In-Zn-O in the amorphous phase (In:Zn at. ratio 1:3), Zn atom (neighbours O at 1.93, 1.99 and 1.99 Å; H at 1.66 Å; nearest metal Zn at 2.82 Å; 1.66 Å from the defect) at an O vacancy holding one H (charge -1; as H on metal; the missing O was bonded to 1 In and 3 Zn; nearest metals In at 1.5 Å, Zn at 1.8 Å, Zn at 1.9 Å, Zn at 2.2 Å and In at 3.3 Å) by r2SCAN ΔSCF (remark: not checked against measurements; a learned potential made the glass; it may ionize in a larger cell; metals trap two of the electrons, and in HSE06 such forms are almost never as stable as charge +1; without the cell's charged background, about 0.2 eV higher per unit of positive charge) -> core-level Zn 2p binding-energy shift (relative to its element's mean in the defect-free film) 0.09 eV